Calculated properties

1. monoclinic Ga2O3, pair made of a lithium-on-gallium substitution and an aluminum-on-gallium substitution, charge +1, spin 3/2, on the Ga site with 4 O at a mean 1.84 Å and the Ga site with 6 O at a mean 2.00 Å, about C1 symmetry, nucleus: O with 3 Ga at 1.85 to 2.00 Å, 4.98 Å from the atom with the most spin: PBEsol on HSE06 geometries (remark: the ground state is unsure) isotropic hyperfine interaction with the oxygen-17 nucleus -9.15 MHz, anisotropic part b of the ¹⁷O hyperfine interaction (A∥ = a_iso + 2b) -10.9 MHz, electric quadrupole interaction constant eQV_zz/h of O-17 2.09 MHz, net spin within the atom's Voronoi cell 0.202 electrons
2. α-Al2O3 in R-3c, Ga on Al's site next to Zn on Al's site, charge 0, spin 1/2, about C1 symmetry, nucleus: O with 3 Al at 1.84 to 1.92 Å and 1 Zn at 2.16 Å, 2.66 Å from the atom with the most spin: DD-PBE0 on HSE06 geometries (remark: HSE06, which gave the structure, may spread the hole too far) isotropic hyperfine interaction with the oxygen-17 nucleus -5.48 MHz, anisotropic part b of the ¹⁷O hyperfine interaction (A∥ = a_iso + 2b) -6.15 MHz, electric quadrupole interaction constant eQV_zz/h of O-17 3.02 MHz, net spin within the atom's Voronoi cell 0.033 electrons